| Crystal | Space group | Functional | Splitting between the top valence band and the next same-spin band [eV] |
|---|---|---|---|
| RaPdF4 | Cmc2_1 | r2SCAN | 0.00 |